DFT results

When few-layer MoS2 (N = 6) with AbA BcB CaC BcB CaC BcB stacking (registry given bottom first, anions in caps) is calculated with r²SCAN+rVV10 (remark: not checked against measurements), the share of the conduction band minimum on layer 5 from the bottom is 0.00 % and the share of the conduction band minimum on layer 6 from the bottom is 0.00 %.